DFT results

| formula | space group | method | mass per unit volume [g cm⁻³] | energy relative to the most stable decomposition products [meV per atom] | E_coh per atom [eV atom⁻¹] | density of states at the Fermi level [per eV per atom] |
|---|---|---|---|---|---|---|
| palladium gold gallium oxide Pd2AuGaO5 | P21/m | r²SCAN+rVV10 | 8.54 | 42 | 4.23 | 0.10 |